Computed values

Calculations on Li7BaZn (space group P4/mmm) with DFT (r2SCAN) yield a ΔH_f of -0.01 eV/atom.

With DFT (r2SCAN), we obtain for Li2ZnAl2O5 (space group P2_1) a ΔH_f of -2.67 eV/atom.

With DFT (r2SCAN), we obtain for TaO(AsO4) (space group Pnma) a ΔH_f of -2.22 eV/atom.

Calculations on antiperovskite Ni3CdC (space group Pm-3m) with DFT (r2SCAN) yield a ΔH_f of 0.02 eV/atom.